First-principles data

Crystal & Symmetry & System & Method & Result \\
\hline
Sr$_4$CoAu & No. 123 & - & r2SCAN meta-GGA & heat of formation -0.03 eV per atom \\
Mg$_2$Zn$_2$CdO$_5$ & No. 8 & - & MACE-MPA-0 (machine-learned potential) & v$_t$ (polycrystal) 2.811 km/s; Debye temperature (elastic) 398.9 K \\
CsBeBrCl$_2$ & No. 9 & under uniaxial strain of -1.2% in the [100] direction & DFT (PBEsol) & cell volume per atom 31.0 Å3/atom \\
Ti2C & P-3m1 & - & r2SCAN meta-GGA & cell volume per atom 13.3 Å3/atom \\
K$_2$MgCdAs$_2$ & No. 115 & - & PET-OMAD-S (machine-learned potential) & compression modulus 28 GPa \\
Cs$_3$RbTe$_2$ & No. 115 & biaxial ε$_∥$ = +1.5%, (001) plane & DD-RSH-CAM+SOC & calculated minimum direct band gap 3.477 eV \\
La$_3$Te$_2$S & No. 164 & - & HSE06 hybrid DFT & C$_{33}$ 84.10 GPa; C$_{44}$ 51.95 GPa; polycrystalline Poisson's ratio ν (Hill average) 0.313; isotropic aggregate V$_P$ 4.042 km/s; v$_t$ (polycrystal) 2.108 km/s; Debye temperature (elastic) 224.5 K \\
CaMg$_2$PAs & No. 156 & - & HSE12s & calculated band-gap energy 1.99 eV \\
ZrMo$_2$CN$_2$ & No. 44 & - & PET-OMat-S (machine-learned potential) & heat of formation -0.63 eV per atom \\
ScGaAl$_2$N$_4$ & No. 65 & under uniaxial strain of +1.5% in the [100] direction & GLLB-SC & calculated band-gap energy 4.10 eV \\
Ta$_2$MoCB$_2$ & No. 6 & - & r2SCAN meta-GGA & resistivity ρ at 300 K 46.0 micro-ohm cm \\
SO2 & P212121 & +4.5% shear strain between [001] and [010] & PET-MAD-S 1.6+D3(BJ) (machine-learned potential) & energy difference ΔE with respect to the unstrained lattice 1.104 meV atom⁻¹; stress in shear 0.441 GPa \\
Cu$_2$Al & No. 139 & - & vdW-DF3-opt2 & lowest zone-centre optic mode frequency (negative when imaginary) 189.6 1/cm \\
Ca$_2$ZnNi$_2$ & No. 71 & biaxial ε$_∥$ = +1.6%, (100) plane & r2SCAN meta-GGA & first-shell Zn bond distance (max.) 2.455 angstrom; out-of-plane strain ε$_⊥$ for the (100) orientation -1.425 % \\
LuAlO3 & Pmc21 & - & HISS+SOC & calculated minimum direct band gap 6.863 eV \\
ZrTaMo$_2$ & No. 225 & - & optB88-vdW & density of electronic states g(E) within roughly 0.2 eV on either side of the Fermi level 1.154 states/eV per atom; average band velocity magnitude at E$_F$ 5.174 10⁵ m/s \\